Formula; Symmetry; Case; Method; Remark; Result
Al5N4As; R-3m; -; PET-OMAD-S (machine-learned potential); without LO-TO splitting; top zone-centre optical mode 798 1/cm
Ti3TaCo4Al4; Pmm2; +0.5% (001) biaxial strain; r2SCAN meta-GGA; -; "maximum first-shell bond length around tantalum 2.832 angstrom; strain perpendicular to the (001) plane -0.559 %"